Simulation summary

compound & system & method & remark & result \\
\hline
a-SiO2 with a surface OH coverage of 4.1 per nm² & inhibitor layer of isopropanol (bound by iPrOH → C3H7O* + H*, opening a bond of the surface), in-plane cell area 1.45 nm² & r²SCAN+rVV10 & this method missed its lab check on layers' densities and losses; one more molecule would fit; one patch of a glass that a learned potential made; sensitive to the site; the slab has a lower form; this layer may not form & saturation uptake per unit area, until sites run out or further molecules gain over 0.7 eV less than the first 1.4 molecules per nm² \\
bare TiN(100) & inhibitor layer of 1-hexyne (bound by BuCCH → C6H9* + ½ H2), 1.78 nm² cell & optB88-vdW//r²SCAN+rVV10 & r2SCAN+rVV10 missed its lab check on layers' densities and losses; its electronic state is in doubt; the full layer is unfavourable at 200 °C and 100 Pa & saturation uptake per unit area, until sites run out or further molecules gain over 0.5 eV less than the first 5.6 molecules per nm² \\